Simulation summary

second intermediate for Si-N bond breaking in Si3N4 wet etching by aqueous H3PO4 (cluster model SiF3-NH2), 3 further explicit waters, etchant at 1 mol/L, associative path; at this point: adduct by ωB97M-V/SMD//B3LYP-D4 -> Si-N Wiberg bond order (bond to the leaving group) 0.48, intrinsic atomic orbital charge on the central Si 2.03 e, intrinsic atomic orbital charge on the leaving N -0.79 e, Si-O Wiberg bond order (new bond) 0.64
intermediate in the aqueous cleavage of the Si-N bond of Si(NH2)3-N(SiH3)2 (a cluster model of silicon nitride) by F⁻, 3 further explicit waters, etchant at 1 mol/L, associative path; at this point: adduct by ωB97M-V/SMD//B3LYP-D4 -> Si-N Wiberg bond order (bond to the leaving group) 0.66, intrinsic atomic orbital charge on the central Si 1.74 e, intrinsic atomic orbital charge on the leaving N -1.32 e, Si-F Wiberg bond order (new bond) 0.39
the fourth transition state in the aqueous cleavage of the Si-N bond of Si(NH2)2F-NHSiH3 (a cluster model of silicon nitride) by HF2⁻, 1 further explicit water, etchant at 1 mol/L, associative path; at this point: H transfer by ωB97M-V/SMD//B3LYP-D4 -> Si-N Wiberg bond order (bond to the leaving group) 0.48, intrinsic atomic orbital charge on the central Si 1.87 e, intrinsic atomic orbital charge on the leaving N -1.04 e
first transition state in the aqueous cleavage of the Si-N bond of Si(NHSiH3)2F-NHSiH3 (a cluster model of silicon nitride) by water, 3 further explicit waters, in pure water, associative path; at this point: Si-O forms by ωB97M-V/SMD//B3LYP-D4 -> Si-N Wiberg bond order (bond to the leaving group) 0.79, intrinsic atomic orbital charge on the central Si 1.83 e, intrinsic atomic orbital charge on the leaving N -1.19 e, Si-O Wiberg bond order (forming bond) 0.10
fourth transition state in the aqueous cleavage of the Si-N bond of SiF3-N(SiH3)2 (a cluster model of silicon nitride) by HF2⁻ with NH4⁺, 3 further explicit waters, etchant at 1 mol/L, its parts already together, associative path; at this point: Si-N breaks by ωB97M-V/SMD//B3LYP-D4 -> Si-N Wiberg bond order (bond to the leaving group) 0.04, intrinsic atomic orbital charge on the central Si 2.08 e, intrinsic atomic orbital charge on the leaving N -1.18 e
third transition state in the aqueous cleavage of the Si-N bond of Si(OH)3-NHSiH3 (a cluster model of silicon nitride) by water (helped by H2PO4⁻), 3 further explicit waters, etchant at 1 mol/L, associative path; at this point: Si-N breaks by ωB97M-V/SMD//B3LYP-D4 -> Si-N Wiberg bond order (bond to the leaving group) 0.19, intrinsic atomic orbital charge on the central Si 1.89 e, intrinsic atomic orbital charge on the leaving N -0.98 e
first transition state in the aqueous cleavage of the Si-N bond of Si(OH)3-NH2 (a cluster model of silicon nitride) by water, 2 further explicit waters, in pure water, associative path; at this point: Si-O forms and 2 H transfers by ωB97M-V/SMD//B3LYP-D4 -> Si-N Wiberg bond order (bond to the leaving group) 0.45, intrinsic atomic orbital charge on the central Si 1.85 e, intrinsic atomic orbital charge on the leaving N -0.76 e, Si-O Wiberg bond order (forming bond) 0.39
third transition state in the aqueous cleavage of the Si-N bond of SiF3-N(SiH3)2 (a cluster model of silicon nitride) by HO2⁻ (keeping its O-O bond), 3 further explicit waters, etchant at 1 mol/L, associative path; at this point: 4 H transfers by ωB97M-V/SMD//B3LYP-D4 -> Si-N Wiberg bond order (bond to the leaving group) 0.51, intrinsic atomic orbital charge on the central Si 1.89 e, intrinsic atomic orbital charge on the leaving N -1.29 e